Calculated properties

At the HSE06 level, Ag2HgS2Se2Si in Fmm2 shows a calculated lowest direct band-gap energy E_dir of 1.317 eV. According to HSE06, La2O9W2 in P-1 has a calculated lowest direct band-gap energy E_dir of 4.481 eV.